DFT results

crystal, symmetry, system, functional, remark, ΔEf [eV]
Y2SSe2, Immm, "neutral Se-on-S antisite, 35-atom simulation cell, with respect to the elemental phases", DFT-PBEsol, -, 0.38
Cu4PdSr2Sb3, P-4m2, "neutral interstitial Sr, 30-atom simulation cell, with respect to the elemental phases", DFT-HSE06, doubtful: it includes the strain energy of another functional's geometry, 3.04
AlGa2InP4, Pmm2, "neutral Ga-on-Al antisite, 32-atom simulation cell, with respect to the elemental phases", DFT-PBEsol, -, 0.36
Mg3PtPd2Zn3, P-62m, "neutral Zn-on-Pd antisite, 27-atom cell, from the pure elements", DFT-PBEsol, -, 1.15